DFT results

PET-OMat-S (machine-learned potential) gives Pd$_3$Pt$_2$Fe$_4$Mn (No. 6) a lowest zone-centre optic mode frequency (negative when imaginary) of 72.69 cm^-1.